Simulation summary

- NiCoLa2O5 (space group #2): HSE06 (remark: doubtful: the cells may be in different spin or electronic states, so their differences needn't come from the stated change) mixing energy relative to La2Ni2O5 and La2Co2O5 in the C2/c structure -2.046 meV atom⁻¹